First-principles data

We ran DFT-LDA on a parallel bilayer of WSi2N4 midway between AbBcBbA BcCaCcB and AbBcBbA CaAbAaC stacking (bottom-up stacking notation, uppercase anions, clamped-ion calculation in an external out-of-plane field D/ε0 (up is positive)) (remark: not checked against measurements) and found that its energy relative to AbBcBbA BcCaCcB stacking at 2 V/nm is 11.07 meV per unit cell.